First-principles data

According to AM05, ordered Sr₃Si₀.₅Ge₀.₅O (Imm2, #44) has a ΔE_mix vs. Imma Sr₃SiO and Imma Sr₃GeO of 0.098 meV per atom.